{"formula": "Al at the coincidence interface of Ir(111) with N-terminated wurtzite AlN(000-1)", "case": "most stable site, one solute atom per 0.77 nm², matched at 4:3 surface cells, rotated by 30°, AlN strained by 1% and 1%", "xc": "r²SCAN", "remark": "an idealized interface, with no sites tried inside the AlN", "closest Al-N separation at the solute atom [Å]": 1.90, "closest Al-Ir separation at the solute atom [Å]": 2.50, "q_Bader of the Al solute [e]": 2.22, "V_Vor(Al solute) [Å³]": 16.2}